Computed values

compound  space group  case  functional  remark  net μ_spin per cell [μB]  maximum spin magnetic moment on a single atom [μB]
rutile TiO2  P4_2/mnm  Ta_Ti, 25% Ta doping, -1% biaxial strain in the (001) plane  DFT (PBEsol)  doubtful: the moment doesn't fit the electron count, so bands are partly filled on this k-mesh  0.887  0.222